## CoRhMnGe (space group F-43m)
r²SCAN results
transverse wave speed c_T in a polycrystalline solid: 2.930 km s⁻¹
θ_D^el: 417.7 K

## Cd2Mg4STe5 (space group P3m1)
PBEsol results
DOS within ~0.4 eV of E_F: 0.156 states/eV per atom